| Compound | Method | Phonon energy below which half of the resistivity at 77 K lies [meV] |
|---|---|---|
| hexagonal Pd2Si | DFT-r2SCAN | 5.9 |
| C14 LuMg2 | DFT-r2SCAN | 8.5 |